DFT results

[DFT (LDA)] tetragonal TaNb3CN3 in P4mm: lattice constant a = 3.077 Å, lattice constant c = 8.859 Å
[PBE+D3(BJ)] Sc2Bi2As3I3 in C2/m: lattice constant a = 19.33 Å, lattice constant b = 3.986 Å, lattice constant c = 7.563 Å, density = 6.372 g/cm³, mean distance to the nearest neighbour = 2.797 Å, β of the conventional cell = 95.27 °
[DFT-PBE] indium, (001) film, approximately 7 Å thick: lattice constant a = 3.371 Å, mean distance to the nearest neighbour = 3.346 Å, height between the outermost atoms = 4.697 Å
[DFT-PBE] rhombohedral CdSnPSb in R3m, point defect S_P, 1/7 substitution: lattice constant a = 4.444 Å, lattice constant c = 21.95 Å, mean distance from the doped site to its 4 nearest neighbours = 2.686 Å, change in volume per atom = 0.583 %
[DFT-PBEsol] wurtzite beryllium telluride, point defect Bi_Te, doped with 12.5% bismuth: lattice constant a = 3.937 Å, lattice constant c = 6.612 Å, mean distance from the doped site to its 4 nearest neighbours = 2.485 Å, change in volume per atom = 0.517 %
[DFT-PBE] orthorhombic ordered Si0.5Ge0.5O2 in Pnc2: lattice constant a = 4.688 Å, lattice constant b = 4.246 Å, lattice constant c = 5.242 Å
[DFT-PBEsol] molybdenum diselenide, sheet: lattice constant a = 3.265 Å, mean distance to the nearest neighbour = 2.514 Å, height between the outermost atoms = 3.327 Å, mean distance from Mo to its 6 nearest neighbours = 2.514 Å
[DFT-PBEsol] monoclinic PZT 50/50 in Cm: lattice constant a = 5.938 Å, lattice constant b = 5.771 Å, lattice constant c = 7.931 Å
[DFT-r2SCAN] Zn6Te5Se in P31m, In substituting for Zn (site 3 of 3), 16.7% In: lattice constant a = 7.460 Å, lattice constant c = 7.276 Å, mean distance from the doped site to its 4 nearest neighbours = 2.910 Å, change in volume per atom = 6.169 %
[DFT-r2SCAN] rhombohedral zinc tin nitride in R3m: lattice constant a = 3.391 Å, lattice constant c = 16.43 Å
[DFT-r2SCAN] monoclinic ordered W0.5Mo0.5Si2 in P2, point defect P_Si (site 8 of 8), doped with 4.17% phosphorus: lattice constant a = 4.583 Å, lattice constant b = 7.938 Å, lattice constant c = 6.604 Å, mean distance from the doped site to its 10 nearest neighbours = 2.614 Å, change in volume per atom = 0.089 %
[DFT-r2SCAN] rhombohedral ordered Mg0.4Zn0.6S in R3m, point defect Br_S (site 5 of 5), doped with 6.67% bromine: lattice constant a = 3.949 Å, lattice constant c = 47.86 Å, mean distance from the doped site to its 4 nearest neighbours = 2.703 Å, change in volume per atom = 3.656 %
[DFT-r2SCAN] orthorhombic Ti3WC2 (titanium tungsten carbide) in Ima2: lattice constant a = 6.093 Å, lattice constant b = 8.282 Å, lattice constant c = 6.076 Å
[DFT-r2SCAN] monoclinic HfTa2Nb2C5 (hafnium tantalum niobium carbide) in Cm: lattice constant a = 5.518 Å, lattice constant b = 3.186 Å, lattice constant c = 13.12 Å
[DFT-PBE] orthorhombic ordered Na0.5Li0.5C in Imm2, point defect Ca_Li, 1/8 substitution: lattice constant a = 4.082 Å, lattice constant b = 5.099 Å, lattice constant c = 6.107 Å, mean distance from the doped site to its 2 nearest neighbours = 2.543 Å, change in volume per atom = 2.531 %
[DFT-r2SCAN] hexagonal ordered Sn1.5Ge0.5C in P63mc: lattice constant a = 3.784 Å, lattice constant c = 19.19 Å